formula; method; r(Al···I) of the scissile bond in the transition structure [Å]; ν‡ (magnitude of the imaginary frequency, fixed slab) [cm-1]; q_Bader(ads) at the TS [e]; ΔZPE‡ (forward) [eV]
AlI2* → AlI* + I* on η2-CuAl(001) (Al/Cu-terminated, axis convention b < c < a); rev-vdW-DF2; 3.35; 17; -1.17; -0.01